Simulation summary

Formula; System; Method; r_H–F (bond formed during the reaction) [Å]; H-F Mayer bond order (bond formed by the reaction)
the product complex of the gas-phase reaction WF6 + Si(OOH)(OSiH3)3 → W(OOSi(OSiH3)3)F5 + HF; "singlet; second reactant: a molecular model of a hydroperoxide; surface modeled: silica"; ωB97X-D3(BJ); 0.94; 0.94
MoOF4···N2H4 precursor complex on the gas-phase protolysis pathway to MoO(NH2NH)F3 + HF; singlet; ωB97X-D3(BJ); 2.42; 0.00